Simulation summary

## Li₃CaMnN₃ (space group R-3)
DFT-r2SCAN results
heat of formation: -0.8 eV/atom

## Bi2O3 (space group P62)
DFT-r2SCAN results
heat of formation: -1.1 eV/atom
experimental value: Bi2O3 (P21/c): formation enthalpy -138 kcal/mol, or -1.2 eV/atom (298 K)

## Ti₈VMo₃Al₄ (space group Pmm2)
DFT-r2SCAN results
heat of formation: -0.3 eV/atom

## Fe4OTe5 (space group Pmc21)
DFT-r2SCAN results
heat of formation: -0.2 eV/atom

## InGeO (space group P2/m)
DFT-r2SCAN results
heat of formation: -0.9 eV/atom

## Sc₂GaN₃ (space group P-3m1)
DFT-r2SCAN results
heat of formation: -1.5 eV/atom

## Si₃As₂S₃ (space group P-3m1)
r²SCAN+rVV10 results
heat of formation: -0.2 eV/atom

## Li₃MgNiZn₃P₄ (space group P-43m)
DFT-r2SCAN results
heat of formation: -0.5 eV/atom